Simulation summary

Calculations on Rb2Pu(PO4)2 (space group P-3) with DFT (r2SCAN) yield a mean atomic volume of 18 Å^3/atom.